Computed values

Compound & System & Theory & Remark & Ti 2p3/2 core-electron binding energy (CEBE) from E_F on a scale anchored to one measured line [eV] \\
\hline
bare C54-TiSi2(001) & surface Ti atom (bonded to 8 Si, and to Cl of the adsorbate; level with the adsorbate-free surface's top heavy atom; one of 3 alike) beside intact adsorbed Si2Cl6, coverage 0.64 per nm² & PBEsol ΔSCF on r²SCAN+rVV10 geometries & its lab check passed, but had no case like this; the thin slab distorts; the surface is metastable, as it has a lower form; partly dissociated, with a bond stretched by over 18%; its calibration, in a metal, may not carry over; at best metastable, as a reacted form is lower; a bond of the surface opens & 453.90 \\
clean (100)-oriented TiN surface & surface Ti atom (bonded to 5 N, and to O of the adsorbate; 0.1 Å below the adsorbate-free surface's top heavy atom; one of 2 alike) beside intact adsorbed tBuCOOH, adsorbed at an areal density of 0.86/nm² & r²SCAN ΔSCF on r²SCAN+rVV10 geometries & its lab check passed, but had no case like this; its calibration, in a metal, may not carry over; at best metastable, as a reacted form is lower & 454.83 \\